Calculated properties

crystal & system & method & ionization potential [eV] \\
\hline
B1 rubidium chloride & (001) facet, 6.5 Å film & HSE06@PBE & 7.05 \\